Mg₂Pd₉In in P4/mmm, No. 123, neutral point defect V(Mg), 24 atoms per supercell; r2SCAN meta-GGA; average outward displacement of the defect's nearest neighbors -0.039 angstrom; max. displacement of host atoms 0.083 angstrom
Ag₂Cr₂TiSe₆(101̄0) slab in P3̄1m, No. 162, 10.8 Å thick film; HSE06 hybrid DFT; net spin moment 0.55 Bohr magnetons per atom